Simulation summary

[r2SCAN] Cu-Ag-Ga compound CuAg8Ga2 (C2/m, No. 12): ⟨q_Bader⟩(Cu) = 0.12 e, ⟨q_Bader⟩(Ag) = -0.08 e, ⟨q_Bader⟩(Ga) = 0.25 e
[r²SCAN+U] Rb2UBr5 (rubidium uranium bromide) (Pnma, No. 62): μ_0M_s = 0.12 T
[r2SCAN] Y-Mg-Al compound YMg2Al5 (I4/mmm, No. 139): average volume per atom = 19.1 Å3/atom
[r2SCAN] Mg-V-Pd compound MgVPd4 (P4/mmm, No. 123): average volume of magnesium atoms by Bader partitioning = 5.3 Å3, average volume of vanadium atoms by Bader partitioning = 10.5 Å3, average volume of palladium atoms by Bader partitioning = 18.5 Å3
[r2SCAN] HfTaNb2 (Fm-3m): imaginary part of the interband dielectric function at 0.5 eV = 65, imaginary part of the interband dielectric function at 0.75 eV = 25, imaginary part of the interband dielectric function at 1 eV = 19, imaginary part of the interband dielectric function at 1.25 eV = 16, imaginary part of the interband dielectric function at 1.5 eV = 11, imaginary part of the interband dielectric function at 2 eV = 6.1
[r2SCAN] Y-Ga-Sn compound Y4Ga2Sn5 (P2/m, No. 10): imaginary part of the interband dielectric function at 3 eV = 15, imaginary part of the interband dielectric function at 5 eV = 7.3
[r2SCAN] La2ScRh3Sb4 (P-4m2), 121Sb Mössbauer spectrum: average isomer shift relative to InSb = 1.64 mm/s
[r²SCAN+rVV10] PbS2 (lead sulfide) (Pa-3, No. 205): electron band mass = 0.98 m₀